DFT results

1. Mn2Fe3Si (space group R-3m): DFT (r2SCAN) work of adhesion to Zn(0001) by r2SCAN 3.59 J/m²